r²SCAN-D4//ωB97X-D3(BJ) predicts that gaseous Mo(CO)4(PH3) (name: tetracarbonyl(phosphine)molybdenum) (remark: not checked against measurements) has a vertical ionization energy of 8.05 eV, an adiabatic ionization energy of 7.86 eV, a vertical electron affinity of 1.47 eV, an adiabatic electron affinity of 1.73 eV and an anion vertical detachment energy of 1.93 eV. PBE0-D3(BJ)//ωB97X-D3(BJ) gives gaseous AsH2(NHtBu) (name: (tert-butylamino)arsine) (remark: not checked against measurements) a vertical ionization energy of 8.54 eV. ωB97M-V//ωB97X-D3(BJ) predicts that gaseous ScH3 (name: scandium trihydride) (remark: not checked against measurements) has a vertical ionization energy of 10.10 eV, an adiabatic ionization energy (the cation is rearranged) of 7.25 eV, a vertical electron affinity of 0.63 eV, an adiabatic electron affinity of 0.90 eV and an anion vertical detachment energy of 1.12 eV. PBE0-D3(BJ)//ωB97X-D3(BJ) gives gaseous WPhF5 (name: pentafluoro(phenyl)tungsten) (remark: not checked against measurements) a vertical ionization energy of 9.69 eV, an adiabatic ionization energy (the cation is rearranged) of 9.21 eV, a vertical electron affinity of 2.53 eV, an adiabatic electron affinity of 2.97 eV and an anion vertical detachment energy of 3.46 eV. ωB97M-V//ωB97X-D3(BJ) gives gaseous MeN=CH2 (name: N-methylmethanimine) a vertical ionization energy of 9.90 eV and an adiabatic ionization energy of 8.98 eV. r²SCAN-D4//ωB97X-D3(BJ) gives gaseous WCl5(OH2) (name: aquapentachlorotungsten) (remark: not checked against measurements) a vertical ionization energy of 8.08 eV, a vertical electron affinity of 2.74 eV, an adiabatic electron affinity of 3.09 eV and an anion vertical detachment energy of 3.29 eV. ωB97M-V//ωB97X-D3(BJ) predicts that gaseous InMe2(NHtBu) (name: (tert-butylamido)dimethylindium) (remark: not checked against measurements) has a vertical ionization energy of 7.86 eV, an adiabatic ionization energy of 7.24 eV, an adiabatic electron affinity of 0.27 eV and an anion vertical detachment energy of 1.06 eV. B2GP-PLYP-D3(BJ)//ωB97X-D3(BJ) predicts that gaseous CoH(chd) (name: (1,3-cyclohexadiene)hydridocobalt) (remark: not checked against measurements; spin-contaminated) has a vertical ionization energy of 7.35 eV and an adiabatic ionization energy (the cation is rearranged) of 6.37 eV.